Computed values

Q: What does PET-OMat-S (machine-learned potential) give for chalcopyrite AgAlS2 in I-42d (+2.4% biaxial strain in the (110) plane, other dimensions held)?
A: The strain-induced change in total energy is 10.52 meV atom⁻¹ and the mean in-plane stress σ<sub>∥</sub> (positive = tensile) is 3.083 GPa.

Q: What does HSE12s give for ZrPdCuSn in F-43m?
A: The V/N is 17.2 Å3/atom.

Task: estimate the r2SCAN result for TaPt<sub>2</sub> in Immm.
Answer: formation energy from the elements -0.80 eV atom⁻¹

Q: What does r2SCAN give for CdZn<sub>2</sub>SSe<sub>2</sub> in Cm (remark: without LO-TO splitting)?
A: The maximum zone-center phonon frequency (no LO-TO splitting) is 299 cm^-1.

Task: estimate the r2SCAN result for AuGaSe<sub>2</sub> in P4<sub>2</sub>/m.
Answer: electron band mass 0.76 mₑ

Q: What does vdW-DF3-opt1 give for GaIn<sub>3</sub>PAs<sub>3</sub> in Cm?
A: The calculated band-gap energy is 0.00 eV.

Task: estimate the HSE06 result for LaOsGe<sub>3</sub> in I4mm (remark: doubtful: it includes the strain energy of another functional's geometry).
Answer: formation energy from the elements -0.59 eV atom⁻¹

Task: estimate the PET-OMat-S (machine-learned potential) result for Ni2InSn in P63/mmc.
Answer: formation energy from the elements -0.14 eV atom⁻¹

Q: What does HSE06 give for Na2YCuI5Br in P1?
A: The V/N is 37.9 Å3/atom.

Task: estimate the PBEsol result for TiZrTa<sub>2</sub>Si<sub>2</sub> in I4mm (remark: without LO-TO splitting).
Answer: maximum zone-center phonon frequency (no LO-TO splitting) 395 cm^-1

Q: What does SevenNet-l3i5 (machine-learned potential) give for LiLaYC<sub>3</sub>O<sub>9</sub>F in P3m1?
A: The formation energy from the elements is -2.36 eV atom⁻¹.

Task: estimate the HSE06 result for AgYScAl in F-43m.
Answer: V/N 22.2 Å3/atom

Task: estimate the LDA result for Mg<sub>2</sub>Zn<sub>3</sub>S<sub>4</sub>Te in R3m ((0001) in-plane biaxial strain of +1.5%).
Answer: V/N 22.4 Å3/atom

Q: What does HSE06 give for LuTeCl in P4/nmm?
A: The electron band mass is 0.34 mₑ.

Task: estimate the SOGGA result for Sc2SnSe4 in C2/m.
Answer: formation energy from the elements -1.28 eV atom⁻¹

Task: estimate the HSE12 result for Mo<sub>3</sub>In in P4/mmm.
Answer: DOS within ~0.2 eV of E<sub>F</sub> 0.376 states/eV per atom and mean Fermi speed 5.197 10⁵ m/s

Q: What does PBEsol give for CsRbZn<sub>2</sub>As<sub>2</sub> in P-3m1?
A: The V/N is 28.8 Å3/atom.

Q: What does HSE06+D3(BJ) give for PtNO2F6 in Cmmm (at 4.5 GPa)?
A: The total magnetic moment per atom is 0.10 μB/atom.

Q: What does TASK give for In<sub>3</sub>AlP<sub>3</sub>As in Cm?
A: The calculated band-gap energy is 2.16 eV.

Task: estimate the PBEsol+DMFT result for FeMn<sub>3</sub>Al<sub>2</sub> in P4/mmm.
Answer: largest lasting magnetic moment of any d shell in the paramagnetic regime 2.591 μ_B and maximum equal-time d-shell moment 3.028 μ_B

Q: What does HSE06 give for Cs2Pb2Br3Cl3 in Cm?
A: The highest Γ-point phonon frequency of the simulation cell is 183.7 cm^-1 and the ΔE<sub>mix</sub> vs. Cmcm CsPbBr<sub>3</sub> and Cmcm CsPbCl<sub>3</sub> is 3.024 meV atom⁻¹.

Q: What does MACE-MPA-0 (machine-learned potential) give for CrWF<sub>6</sub> in R-3?
A: The V/N is 14.6 Å3/atom.

Task: estimate the EAM (force field) result for beta1-Cu<sub>3</sub>Al in Fm-3m (uniaxial strain ε = +0.75% along [111]) (remark: without LO-TO splitting).
Answer: maximum zone-center phonon frequency (no LO-TO splitting) 396 cm^-1

Task: estimate the PBEsol result for KNaCa2I2Br4 in Amm2 (remark: doubtful).
Answer: reciprocal of the direction-averaged inverse hole effective mass 1.033 mₑ